B3LYP-D4/C-PCM with 12 explicit outer waters gives the [WO(C2H2O3)(OH)2(H2O)] species in an aqueous medium (octahedral, singlet, ligand bound by 1 alcohol O and 1 carboxyl O; ligand, in any protonation state: glycolate) a H-bond count with outer waters (solute as acceptor) of 6.

B3LYP-D4/C-PCM with 12 explicit outer waters gives aqueous [WO2(C9H6NO)(OH)(H2O)] (octahedral, singlet, ligand bound by 1 phenolic O and 1 ring N; ligand, in any protonation state: 8-hydroxyquinolinate) a H-bond count with outer waters (solute as acceptor) of 3.